Simulation summary

Calculations on trigonal Mo2S2SeTe in P3m1, #156 with r2SCAN+D3(BJ) yield a lowest zone-center optical phonon frequency (negative if imaginary) of 28.80 cm⁻¹.